| Compound | Symmetry | Functional | Shear modulus [GPa] | Young's modulus [GPa] | Poisson ratio | Density [g/cm³] | Hydrostatic bulk modulus [GPa] | Universal anisotropy index |
|---|---|---|---|---|---|---|---|---|
| H5 K3 Pt1 | P4/mbm | r²SCAN | 10.7 | 27.2 | 0.27 | 3.41 | 19.5 | 0.29 |
| C7H9NO2 | P-1 | r2SCAN+rVV10 | 7.6 | 19.7 | 0.30 | 1.50 | 15.0 | 3.3 |